First-principles data

| formula | case | method | remark | result |
|---|---|---|---|---|
| first-order saddle point of the gas-phase OAT reaction RuCl2(CO)2 + N2O -> RuOCl2(CO)2 + N2 | singlet path | ωB97X-D3(BJ) | - | breaking N–O bond length 1.63 Å; MBO of the breaking N–O bond 0.49; distance between the Ru and O atoms of the bond being made 1.89 Å; Mayer bond order between the bond-forming Ru and O atoms 0.90 |
| first-order saddle point of the gas-phase OAT reaction CuI + N2O -> CuOI + N2 | singlet path | ωB97X-D3(BJ) | spin-contaminated | breaking N–O bond length 1.66 Å; MBO of the breaking N–O bond 0.42; distance between the Cu and O atoms of the bond being made 1.82 Å; Mayer bond order between the bond-forming Cu and O atoms 0.87 |